- Hg3 Se2 Sn1 Te2 (Cmm2, #35): LDA (remark: doubtful: it relaxed to a cell whose proportions differ from the given one's by over 8%) cell volume per atom 29.1 Å³ per atom